Computed values

## bare W(110) surface, reaction [C5H4N]* + Mo(CO)6 → [C5H4N]Mo(CO)5* + CO at a full inhibitor layer of pyridine (bound by pyridine → C5H4N* + ½ H2; 4.7 per nm²), less one molecule per cell,, lateral cell area: 1.48 nm²
rev-vdW-DF2//r²SCAN+rVV10 results
remark: not checked against measurements; from a constrained structure, not a true saddle; other bonds change too; the top may be a constrained point on the way into the layer
transition-state energy referenced to the reactants at infinite separation: 0.95 eV

## clean TiN(100) surface, reaction Ru(chd)(CO)3 → C9H7O3Ru* + H* (by C-H scission, on the surface's metal atoms; Ru(chd)(CO)3 = tricarbonyl(1,3-cyclohexadiene)ruthenium) at a full inhibitor layer of acetylacetone (enol) (bound by Hacac → C5H7O2* + ½ H2; 3.4 per nm²), lateral cell area: 1.78 nm²
r²SCAN+rVV10 results
remark: not checked against measurements; from a constrained structure, not a true saddle
transition-state energy referenced to the reactants at infinite separation: 4.50 eV
change in transition-state energy on inhibition, inhibited minus uninhibited, most favourable site on each surface: 4.85 eV

## bare Ru(0001) surface, reaction Ru(chd)(CO)3 → Ru(chd)(CO)3* (between the inhibitors; Ru(chd)(CO)3 = tricarbonyl(1,3-cyclohexadiene)ruthenium) at a full inhibitor layer of 3-hexyne (bound by hexyne → C6H9* + ½ H2; 3.2 per nm²), less one molecule per cell,, lateral cell area: 1.57 nm²
rev-vdW-DF2//r²SCAN+rVV10 results
remark: not checked against measurements; the inhibitors move aside, over an unknown barrier; the top may be a constrained point on the way into the layer
transition-state energy referenced to the reactants at infinite separation: 0.23 eV
activation energy Ea referenced to the adsorbed state: 0.72 eV

## amorphous Al2O3 with 7.2 OH per nm², reaction Mo(MeCp)(CO)2(NO) → Mo(MeCp)(CO)(NO)* + CO (Mo(MeCp)(CO)2(NO) = dicarbonyl(methylcyclopentadienyl)(nitrosyl)molybdenum) at a full inhibitor layer of aniline (bound by aniline + OH* → C6H6N* + H2O; 4.5 per nm²), less one molecule per cell,, 1.11 nm² cell
r²SCAN+rVV10 results
remark: not checked against measurements; a higher saddle may lie on the way; from a constrained structure, not a true saddle; one patch of a glass that a learned potential made; the constraint may raise the top; the slab has a lower form; the true top may be higher
transition-state energy referenced to the reactants at infinite separation: 2.89 eV
activation energy Ea referenced to the adsorbed state: 3.53 eV
change in transition-state energy on inhibition, inhibited minus uninhibited, most favourable site on each surface: 2.78 eV

## bare Pt(111) surface, reaction HfCl4 → HfCl3* + Cl* at a full inhibitor layer of (dimethylamino)trimethylsilane (bound by SiMe3(NMe2) → SiC5H14N* + ½ H2; 1.8 per nm²), lateral cell area: 1.67 nm²
rev-vdW-DF2//r²SCAN+rVV10 results
remark: not checked against measurements; the inhibitors move aside, over an unknown barrier; the top may be a constrained point on the way into the layer
transition-state energy referenced to the reactants at infinite separation: -0.01 eV
change in transition-state energy on inhibition, inhibited minus uninhibited, most favourable site on each surface: 1.19 eV

## amorphous HfO2 surface bearing 6.7 OH groups per nm², reaction O-H* + HfCp(NMe2)3 → O-Hf(C5H5)(NMe2)2* + HNMe2 (HfCp(NMe2)3 = (cyclopentadienyl)tris(dimethylamido)hafnium) at a full inhibitor layer of acetylacetone (enol) (bound by Hacac + OH* → C5H7O2* + H2O; 3.3 per nm²), lateral cell area: 1.19 nm²
r²SCAN+rVV10 results
remark: not checked against measurements; a higher saddle may lie on the way; a surface atom is drawn up, over an unknown barrier; an unconfirmed saddle; one patch of a glass that a learned potential made
transition-state energy referenced to the reactants at infinite separation: 1.67 eV
activation energy Ea referenced to the adsorbed state: 2.41 eV
change in transition-state energy on inhibition, inhibited minus uninhibited, most favourable site on each surface: 3.40 eV

## BPSG oxide with atomic ratios B/Si = 3/14 and P/Si = 2/14 (simulation cell Si28B6P4O75), reaction Si-O + HF → Si-F + H-O of one molecule with one Si-O bond, avg. over 3 typical bond sites
r²SCAN on r²SCAN+rVV10 geometries results
remark: barely checked against measurements; the glass is a bond-switching model; probably about 0.2 eV too low, to judge by coupled cluster on molecules
transition state energy ETS (referenced to the free gas and pristine glass): 1.07 eV
ΔE‡ relative to the molecule's lowest minimum beside the bond: 1.28 eV

## bare Cu(111), reaction Ru(EtCp)2 → C14H17Ru* + H* (by C-H scission; Ru(EtCp)2 = bis(ethylcyclopentadienyl)ruthenium) at a full inhibitor layer of 3-hexyne (bound by hexyne → C6H9* + ½ H2; 2.7 per nm²), 1.48 nm² cell
rev-vdW-DF2//r²SCAN+rVV10 results
remark: not checked against measurements; an unconfirmed saddle; the inhibitors move aside, over an unknown barrier
transition-state energy referenced to the reactants at infinite separation: 1.32 eV
activation energy Ea referenced to the adsorbed state: 1.88 eV
change in transition-state energy on inhibition, inhibited minus uninhibited, most favourable site on each surface: 0.98 eV

## bare Mo(110), reaction [C4H9S]* + GaCl3 → Cl* + [C4H9S]GaCl2* at a full inhibitor layer of butanethiol (bound by BuSH → C4H9S* + ½ H2; 5.9 per nm²), less one molecule per cell,, 1.54 nm² cell
r²SCAN+rVV10 results
remark: not checked against measurements; the top may be a constrained point on the way into the layer
transition-state energy referenced to the reactants at infinite separation: 0.29 eV

## amorphous SiO2 surface bearing 4.1 OH groups per nm², reaction O-[C8H11O2Si]* + Hf(NMe2)4 → O-Hf(NMe2)3* + [C8H11O2Si]NMe2 (Hf(NMe2)4 = tetrakis(dimethylamido)hafnium) at a full inhibitor layer of trimethoxy(phenyl)silane (bound by SiPh(OMe)3 + H* → SiC8H11O2* + CH4O; 2.1 per nm²), lateral cell area: 1.45 nm²
rev-vdW-DF2//r²SCAN+rVV10 results
remark: not checked against measurements; one patch of a glass that a learned potential made; the slab has a lower form
transition-state energy referenced to the reactants at infinite separation: 0.95 eV
activation energy Ea referenced to the adsorbed state: 1.73 eV
ΔEr for forming the adsorbed products from the non-interacting reactants: 0.19 eV
reaction energy from the separated reactants to the separated products: -0.37 eV

## bare Al0.5Ga0.5N(10-10) surface, reaction NH3(g) → NH2* + H* (dissociative adsorption; NH2 goes to the Ga atom and H to the N atom) at two bonded surface atoms (bare Ga and bare N), 1.27 nm² slab cell
rev-vdW-DF2//r²SCAN+rVV10 results
remark: r2SCAN+rVV10 missed its lab check on barriers; one random arrangement of the alloy
apparent barrier referenced to separated reactants: -0.69 eV
energy barrier of the reverse step: 1.19 eV

## a-SiCN:H (39 at.% H, Si36N22C28H54), reaction Si-CH3 + NH3 → Si-NH2 + CH4 of one molecule with one Si-CH3 bond, avg. over 3 typical bond sites
r²SCAN on r²SCAN+rVV10 geometries results
remark: barely checked against measurements; the glass is a bond-switching model; probably about 0.2 eV too low, to judge by coupled cluster on molecules
transition state energy ETS (referenced to the free gas and pristine glass): 2.43 eV